DFT results

compound; symmetry; theory; remark; mixing enthalpy with respect to P4/mmm SrBaZr₂O₆ and P4/mmm CaBaZr₂O₆ [meV per atom]
Ba2 Ca1 O12 Sr1 Zr4; I4/mmm, tetragonal; MACE-MPA-0 (machine-learned potential); doubtful: the cell and its end members may not have kept one structure; 0.252